Formula & Space group & Case & Theory & Remark & Result \\
\hline
(100) Ba2UCuO6 surface & I4/m, #87 & 11.4 Å thick layer & HISS & - & largest on-site spin moment 0.777 μB \\
K2CuO2 & - & film with its surfaces parallel to the (110) planes, slab thickness of about 11 Å, surface indexed in the ordered cell & DFT-HSE06 & - & largest on-site spin moment 0.493 μB \\
Ba3CaRu4O12 & Amm2, #38 & - & DFT-PBEsol & doubtful & largest on-site spin moment 1.115 μB \\
U2TlSe6 & Immm, #71 & - & HISS & - & largest on-site spin moment 1.893 μB \\
La2ZnCrO6 & R-3, #148 & - & PBEsol+SOC & - & largest on-site spin moment 1.884 μB; magnitude of the largest atomic orbital magnetic moment 0.061 μB \\
InMnF3 & Ama2 & (100) surface, 4.1 Å film & r²SCAN+rVV10 & not the ground state & largest on-site spin moment 4.184 μB \\
VH4O2ICl & Cm, #8 & - & DFT-r2SCAN & not the ground state & largest on-site spin moment 2.570 μB \\
Cs2MoOBr5 & I4mm, #107 & - & HISS & - & largest on-site spin moment 0.506 μB \\